Calculated properties

According to PBE, ordered Sc5Ge1.5Si1.5 (P-62m) has an energy of formation of -0.8 eV per atom.